Computed values

[HISS] Nb2PdTe5Se (No. 8) (remark: doubtful: it includes the strain energy of another functional's geometry): mixing enthalpy with respect to C2/m PdNb2Se6 and C2/m PdNb2Te6 = 5.607 meV atom⁻¹